We ran HISS on H_i point defect near the interface of a-Al₂O₃ on a-SiO₂ (host a-SiO₂, depth from interface 2: 1.5 Å, bonded neighbors: 1 O at q = +1, 1 Al at q = -1) (remark: one site in one model; a metastable level in HSE06; the same calculation in HSE06 missed its lab check) and found that its (+1/0) charge transition level above the a-Al₂O₃ VBM is 6.46 eV.